Simulation summary

formula & symmetry & case & method & remark & result \\
\hline
MnFeF5 & C2/c & (10-2) surface, ending in F over MnFeF3 & r2SCAN+U & - & surface energy γ 0.5 J m-2 \\
4H-SiC & - & complex formed by a substitutional P impurity at the Si site and F at an interstitial site & r²SCAN & - & metastable trap level E$_{t}$ − E$_{v}$ (+1/+2) 0.85 eV \\
cubic FeSe$_{2}$ & - & (1 1 0) surface, outermost layer half a plane of Se, subsurface FeSe and Se & r²SCAN & - & surface energy γ 1.2 J m-2 \\
triclinic BaAl$_{2}$(P$_{2}$O$_{7}$)$_{2}$ & P$\bar{1}$, #2 & substitutional Si impurity at the Al site & DD-RSH-CAM & - & trap level E$_{t}$ − E$_{v}$ (-1/+1) 8.32 eV; trap depth E$_{c}$ − E$_{t}$ (-1/+1) 1.96 eV \\
triclinic Cu$_{5}$Sc$_{5}$O$_{13}$ & P1, #1 & (1 0 0) surface, outermost layer Cu, subsurface O, from the bulk band edges & r²SCAN & - & ionization potential (IP) 5.1 eV \\
cubic CrIr$_{3}$ & Pm$\bar{3}$m, #221 & (1 1 0) surface, outermost layer half a plane of CrIr, subsurface 2 Ir & r²SCAN & - & surface energy γ 3.2 J m-2 \\
trigonal ordered Mg$_{0.5}$Zn$_{0.5}$O & P3m1, #156 & (10$\bar{1}$0) surface, outermost layer MgO, subsurface ZnO and, on the other side, outermost layer ZnO, subsurface MgO & r²SCAN & - & surface energy γ̄ (mean of top and bottom surfaces) 1.31 J m-2; E − E$_{VBM}$ of occupied surface states 0.25 eV; average of the principal surface stresses (mean of both faces, tension positive) -1.4 N/m \\
SrMg3TiN4 & I41/a & Ho on Sr's site, in the growth that favours it most & r2SCAN with HSE06 band edges & further charges may be stable & formation energy ΔE$_{f}$ with the Fermi level at the center of the bandgap 0.90 eV \\
triclinic KNp(SO$_{4}$)$_{2}$ & P$\bar{1}$, #2 & (0 1 0) surface, outermost layer O, subsurface O and K & r²SCAN & - & mean in-plane tensile surface stress 1.1 N/m \\
tetragonal Sr$_{2}$MgWO$_{6}$ & I4/m, #87 & (1 0 1) surface, outermost layer half a plane of Mg, subsurface O, from the bulk band edges & HSE & - & E$_{vac}$ − E$_{CBM}$ 0.8 eV \\
cubic Sr$_{2}$GaSbO$_{6}$ & Fm$\bar{3}$m, #225 & - & r²SCAN & - & atomic volume 12 Å^3/atom \\
tetragonal PrCuSb$_{2}$ & P4/nmm, #129 & (1 0 1) surface, outermost layer Sb, subsurface CuSb & r²SCAN & - & mean in-plane tensile surface stress 1.0 N/m \\